DFT results

| Compound | Space group | Theory | Result |
|---|---|---|---|
| hexagonal C1 Cr4 P2 | P6̄2m | DFT (r2SCAN) | Cr 3d projected DOS at the Fermi level (states/eV per Cr atom) 0.51; C 2p projected DOS at the Fermi level (states/eV per C atom) 0.095; P 3p projected DOS at the Fermi level (states/eV per P atom) 0.080 |
| tetragonal Ca1 Ge2 Pd1 Rh1 | I4̄m2 | DFT (r2SCAN) | Ca 3d projected DOS at the Fermi level (states/eV per Ca atom) 0.33; Rh 4d projected DOS at the Fermi level (states/eV per Rh atom) 0.77; Pd 4d projected DOS at the Fermi level (states/eV per Pd atom) 0.40; Ge 4s projected DOS at the Fermi level (states/eV per Ge atom) 0.032; Ge 4p projected DOS at the Fermi level (states/eV per Ge atom) 0.43 |
| hexagonal Ga4 Nb5 | P6₃/mcm | DFT (r2SCAN) | Nb 4d projected DOS at the Fermi level (states/eV per Nb atom) 0.52; Ga 4s projected DOS at the Fermi level (states/eV per Ga atom) 0.011; Ga 4p projected DOS at the Fermi level (states/eV per Ga atom) 0.14 |
| tetragonal Pd1 Ti1 Zn1 | P4/nmm | DFT (r2SCAN) | Ti 3d projected DOS at the Fermi level (states/eV per Ti atom) 0.76; Pd 4d projected DOS at the Fermi level (states/eV per Pd atom) 0.18; Zn 3d projected DOS at the Fermi level (states/eV per Zn atom) 0.006 |
| orthorhombic Ba1 La1 Mg2 | Pmm2 | DFT (r2SCAN) | Ba 5d projected DOS at the Fermi level (states/eV per Ba atom) 0.97; La 5d projected DOS at the Fermi level (states/eV per La atom) 1.39; La 4f projected DOS at the Fermi level (states/eV per La atom) 0.12 |
| tetragonal Hf3 Nb1 Rh2 | P4/mmm | DFT (r2SCAN) | Hf 5d projected DOS at the Fermi level (states/eV per Hf atom) 0.49; Nb 4d projected DOS at the Fermi level (states/eV per Nb atom) 1.11; Rh 4d projected DOS at the Fermi level (states/eV per Rh atom) 0.33 |
| tetragonal Ag1 Th2 | I4/mcm | DFT (r2SCAN) | Th 6d projected DOS at the Fermi level (states/eV per Th atom) 1.17; Th 5f projected DOS at the Fermi level (states/eV per Th atom) 0.39; Ag 4d projected DOS at the Fermi level (states/eV per Ag atom) 0.083 |
| monoclinic Bi1 La3 Ru1 | Pm | r2SCAN+rVV10 | La 5d projected DOS at the Fermi level (states/eV per La atom) 0.75; La 4f projected DOS at the Fermi level (states/eV per La atom) 0.080; Ru 4d projected DOS at the Fermi level (states/eV per Ru atom) 0.33; Bi 6s projected DOS at the Fermi level (states/eV per Bi atom) 0.009; Bi 6p projected DOS at the Fermi level (states/eV per Bi atom) 0.13 |
| Hf5RuRh4 | P4/mmm | DFT (r2SCAN) | Hf 5d projected DOS at the Fermi level (states/eV per Hf atom) 0.66; Ru 4d projected DOS at the Fermi level (states/eV per Ru atom) 0.32; Rh 4d projected DOS at the Fermi level (states/eV per Rh atom) 0.74 |
| Ni4Zn8In | I4/mmm | DFT (r2SCAN) | Ni 3d projected DOS at the Fermi level (states/eV per Ni atom) 0.59; Zn 3d projected DOS at the Fermi level (states/eV per Zn atom) 0.009; In 5s projected DOS at the Fermi level (states/eV per In atom) 0.088; In 5p projected DOS at the Fermi level (states/eV per In atom) 0.64 |
| orthorhombic Ru2 Te2 Y5 | Cmcm | r2SCAN+rVV10 | Y 4d projected DOS at the Fermi level (states/eV per Y atom) 0.35; Ru 4d projected DOS at the Fermi level (states/eV per Ru atom) 0.25; Te 5s projected DOS at the Fermi level (states/eV per Te atom) 0.006; Te 5p projected DOS at the Fermi level (states/eV per Te atom) 0.085 |
| NiHfTe2 | Cmce | r2SCAN+rVV10 | Ni 3d projected DOS at the Fermi level (states/eV per Ni atom) 0.16; Hf 5d projected DOS at the Fermi level (states/eV per Hf atom) 0.20; Te 5s projected DOS at the Fermi level (states/eV per Te atom) 0.004; Te 5p projected DOS at the Fermi level (states/eV per Te atom) 0.14 |
| monoclinic In1 Sc2 Te6 Tl3 | C2/m | r2SCAN+rVV10 | Tl 6s projected DOS at the Fermi level (states/eV per Tl atom) 0.024; Tl 6p projected DOS at the Fermi level (states/eV per Tl atom) 0.062; Sc 3d projected DOS at the Fermi level (states/eV per Sc atom) 0.28; In 5s projected DOS at the Fermi level (states/eV per In atom) 0.43; In 5p projected DOS at the Fermi level (states/eV per In atom) 0.010; Te 5s projected DOS at the Fermi level (states/eV per Te atom) 0.004 |
| orthorhombic Co5 Ga1 Sc12 | Immm | DFT (r2SCAN) | Sc 3d projected DOS at the Fermi level (states/eV per Sc atom) 0.48; Co 3d projected DOS at the Fermi level (states/eV per Co atom) 0.40; Ga 4s projected DOS at the Fermi level (states/eV per Ga atom) 0.011; Ga 4p projected DOS at the Fermi level (states/eV per Ga atom) 0.35 |
| tetragonal B12 Ca1 La1 | P4/mmm | DFT (r2SCAN) | Ca 3d projected DOS at the Fermi level (states/eV per Ca atom) 0.10; La 5d projected DOS at the Fermi level (states/eV per La atom) 0.32; La 4f projected DOS at the Fermi level (states/eV per La atom) 0.099; B 2p projected DOS at the Fermi level (states/eV per B atom) 0.043 |
| tetragonal Au1 Ga2 La1 Pd1 | P4/nmm | DFT (r2SCAN) | La 5d projected DOS at the Fermi level (states/eV per La atom) 0.84; La 4f projected DOS at the Fermi level (states/eV per La atom) 0.079; Pd 4d projected DOS at the Fermi level (states/eV per Pd atom) 0.28; Au 5d projected DOS at the Fermi level (states/eV per Au atom) 0.091; Ga 4s projected DOS at the Fermi level (states/eV per Ga atom) 0.048; Ga 4p projected DOS at the Fermi level (states/eV per Ga atom) 0.50 |